DFT results

InGaO3 (R3c) by DFT-HSE06 => theoretical energy gap 3.48 eV [lab value: InGaO3 (β-Ga2O3 type, C2/m): band gap 3.3 eV (approximate)]
LiRh2Sb (Fm-3m) by PBEsol, Reuss's bound at 300 K => Reuss-averaged bulk modulus at room temperature (PBEsol) 162.4 GPa
BiKMg (P4/nmm, #129) by DFT-r2SCAN => magnetic moment per atom 0.00 μ_B/atom
Li4WO5 (I4) by r2SCAN+U, harmonic => lowest q = 0 optical phonon wavenumber at the r2SCAN+U level (negative for an unstable mode) 174 cm^-1, highest Γ-point phonon frequency without LO-TO splitting (r2SCAN+U) 801 cm^-1, lowest vibrational frequency among modes that double the unit cell (r2SCAN with Hubbard U, negative for an unstable mode) 67 cm^-1, imaginary soft-mode frequency from r2SCAN with a Hubbard U correction (most negative value, 0 if none) 0 cm^-1, maximum phonon frequency (r2SCAN+U) 896 cm^-1, ⟨ωph⟩ (r2SCAN+U) 393 cm^-1
ordered CaGe0.5Si0.5 (Amm2, #38) by DFT-r2SCAN => density 3.11 g/cc, energy above the lowest-energy combination of other phases 6 meV/atom, cohesive energy of the solid 3.86 eV atom⁻¹, density of states at the Fermi level 0.35 per eV per atom
Cl6Cs2LiRh (P-3m1, #164) by r2SCAN+rVV10 => E_form -1.82 eV atom⁻¹
As2Nb (C2/m, #12) by a learned potential, quasi-harmonic to first order, on a structure that the potential relaxed and DFT didn't => average linear thermal expansion coefficient at room temperature (machine-learning potential) 6.7 10⁻⁶/K, average coefficient of linear thermal expansion between 300 and 1000 K from a machine-learned interatomic potential 7.1 10⁻⁶/K, MLIP-predicted mode-averaged Gruneisen parameter at room temperature 1.28, thermal pressure coefficient at room temperature from a machine-learning potential 2.74 MPa/K
rock-salt LuN by DFT-r2SCAN => theoretical energy gap 0.20 eV [lab value: band gap 1.55 eV (rock-salt)]